DFT results

reduced-density amorphous InGaZnO₄ (ρ = 4.75 g cm⁻³), O atom (bonded to 2 In and 2 Zn; 3.71 Å from the defect) at interstitial H (charge -1; as H on metal; nearest metals Ga at 1.6 Å, Zn at 2.1 Å, Ga at 3.2 Å, Zn at 3.4 Å and In at 3.7 Å) by LAK on r²SCAN geometries (remark: such values missed their lab check; a learned potential made the glass; usually not the lowest form at this charge) => C_Q(¹⁷O) -1.21 MHz